First-principles data

When a Zn atom (bonded to 4 O; 3.65 Å from the defect) at interstitial H (charge -1; as H on metal; nearest metals Zn at 1.7 Å, Zn at 1.7 Å, In at 2.8 Å, Ga at 3.0 Å and Zn at 3.4 Å) in amorphous mixed oxide of indium, gallium and zinc in the atomic proportions 1:1:4 is calculated with r2SCAN (remark: not checked against measurements; a learned potential made the glass; usually not the lowest form at this charge; without the cell's charged background, about 0.2 eV higher per unit of positive charge; with the core hole its sign may differ), the initial-state Zn 1s binding-energy shift (relative to its element's mean in the defect-free film) is 0.31 eV and the initial-state Zn 1s binding-energy shift (relative to the same atom without the defect) is -0.01 eV.